Calculated properties

r2SCAN+rVV10 run on W (110), bare, TaCl5 adsorbed on a full inhibitor layer of aniline (bound by aniline → C6H6N* + ½ H2; 2.0 per nm²), 1.48 nm² surface unit cell (remark: the inhibitors move aside, over an unknown barrier) finished: closest approach of the molecule's Cl to any surface W atom = 2.61 angstrom, minimum Ta(molecule)–N(inhibitor) distance = 2.10 angstrom, precursor Ta height above the top non-hydrogen atom of the undisturbed layer = 1.5 angstrom, q_Bader of the adsorbed molecule = -0.65 e